At the GGA-PBEsol level, Cl substituting for B in MnB2 [P6/mmm] (1 in 16) shows an electronic DOS in a window of about ±0.4 eV centered on the Fermi energy of 0.427 states/eV per atom, a net spin magnetic moment per cell of 0.045 Bohr magnetons and a largest atomic spin magnetic moment of 2.553 Bohr magnetons.
According to DFT-LDA, the (11-20) face of Ca2 S3 Se1 Zn2 [P3m1, #156] (10.4 Å film) (remark: doubtful: it includes the strain energy of another functional's geometry) has a surface formation energy of 0.45 J/m².